r2SCAN run on Al₃K₄Si₃O₁₂Cl in P4̄3n, No. 218 finished: average on-site harmonic force constant for potassium = 49 N/m, average on-site harmonic force constant for aluminum = 483 N/m, average on-site harmonic force constant for silicon = 771 N/m, average on-site harmonic force constant for oxygen = 345 N/m, average on-site harmonic force constant for chlorine = 33 N/m
r2SCAN run on InScF₆ in R3̄, No. 148 finished: average on-site harmonic force constant for scandium = 316 N/m, average on-site harmonic force constant for indium = 350 N/m, average on-site harmonic force constant for fluorine = 120 N/m
r2SCAN run on CoErC₂ in Amm2, No. 38 finished: average on-site harmonic force constant for erbium = 149 N/m, average on-site harmonic force constant for cobalt = 254 N/m, average on-site harmonic force constant for carbon = 355 N/m
r2SCAN run on yttrium oxysulphate in C2/c, No. 15 finished: specific isochoric heat capacity c_v at T = 298 K = 0.510 kJ/(kg K)